Simulation summary

formula & symmetry & functional & energy separation ΔE to the next valence band [eV] \\
\hline
Ba2CaTeO6 & Fm-3m & DFT (r2SCAN) & 0.00 \\
Y$_{3}$AsSe$_{6}$ & Cmc2$_{1}$, #36 & r²SCAN+rVV10 & 0.00 \\
strontium hafnium oxide & R-3c, #167 & DFT (r2SCAN) & 0.04 \\
KPrP$_{4}$O$_{12}$ & C2/c, #15 & DFT (r2SCAN) & 0.04 \\
La$_{3}$Ag$_{3}$Sb$_{4}$ & I-43d, #220 & r²SCAN+rVV10 & 0.00 \\
C19H38O7 & P1 & r²SCAN+rVV10 & 0.55 \\
Hf$_{2}$MoO$_{4}$(PO$_{4}$)$_{2}$ & Pbcn, #60 & DFT (r2SCAN) & 0.00 \\
Na2Re3S6 & C2/c & DFT (r2SCAN) & 0.00 \\
Pb$_{3}$ZrTi$_{2}$O$_{9}$ & Pmm2, #25 & DFT (r2SCAN) & 0.62 \\
AgZn$_{2}$BO$_{4}$ & I-42m, #121 & DFT (r2SCAN) & 1.03 \\
C$_{14}$H$_{8}$Se$_{2}$ & P2$_{1}$/c, #14 & r²SCAN+rVV10 & 0.00 \\
K$_{3}$TlBi$_{2}$S$_{6}$ & C2/m, #12 & r²SCAN+rVV10 & 0.03 \\